DFT results

formula	symmetry	case	method	remark	Bader charge of the B atom in charge state +3 [e]
cubic MgZn₇Se₈	F4̄3m, #216	B interstitial (Bᵢ), an ordered alloy	r2SCAN	the guest may have taken a host atom's site	0.78